Calculated properties

Compound; Space group; Theory; Remark; Heat of formation [eV atom⁻¹]
Co₃NiO₈; No. 166; r2SCAN-L; doubtful: it includes the strain energy of another functional's geometry; -1.00